* ZnRhF6 (space group R-3): hybrid DFT (HSE06) calculated band gap 2.2 eV
* CoGaGe (space group F$\bar{4}$3m): SCAN density of states within about 0.2 eV of the Fermi level 0.602 states/eV per atom, mean Fermi velocity 6.300 10⁵ m/s
* Zr$_{2}$AuGa (space group P4/mmm): DFT (PBEsol) density 10.09 g/cm³, mean distance to the nearest neighbour 2.920 Å, lattice constant a 3.048 Å, lattice constant c 7.955 Å, mean distance from the Ga site to its 12 nearest neighbours 2.955 Å
* NaLaTi$_{2}$O$_{6}$ (space group R3): SevenNet-l3i5 (machine-learned potential) shear modulus (Hill average) 42.46 GPa, Young's modulus (Hill average) 114.3 GPa, elastic constant C11 248.3 GPa, elastic constant C12 110.8 GPa, elastic constant C13 60.55 GPa, elastic constant C33 180.8 GPa
* Zr$_{3}$PtS$_{3}$Se$_{5}$ (space group P3m1): hybrid DFT (HSE06) calculated band gap 0.6 eV
* Mg6Hf2ZrIn3 (space group C2/m), at 4 GPa: DFT-LDA density of states within about 0.4 eV of the Fermi level 0.442 states/eV per atom
* Gd$_{3}$RbTl$_{2}$S$_{6}$ (space group C2/m): DFT (r2SCAN) lowest optical phonon at the zone centre (negative if imaginary) 20.01 cm⁻¹
* In$_{2}$Al$_{3}$P$_{2}$Sb$_{3}$ (space group R3m): r²SCAN+D4 volume 28 Å³ per atom